OFR2 predicts that Ag15HgAl8 [#12] has a N(E) within ~0.4 eV of EF of 0.257 states/eV per atom. r²SCAN+rVV10 predicts that TaZn3 [P63/mmc] has a N(E) within ~0.4 eV of EF of 0.306 states/eV per atom.